Calculated properties

CsIrTe2 (space group P63/mmc) by LDA → formation enthalpy -0.55 eV atom⁻¹
HfZrTiTe6 (space group P3m1) by GGA-PBEsol (remark: doubtful: it includes the strain energy of another functional's geometry) → formation enthalpy -0.77 eV atom⁻¹